Computed values

Compound; System; Functional; Remark; E_ads (negative for stable adsorption) [eV]
F2 adsorbed on α-cristobalite SiO2(101) with 2.4 OSiMe3 and 2.4 OH per nm²; coverage 0.61 per nm², intact; HSE06-D3//r²SCAN+rVV10; "not checked against measurements; one of several forms of this termination; at best metastable, as a reacted form is lower in r2SCAN+rVV10"; -0.05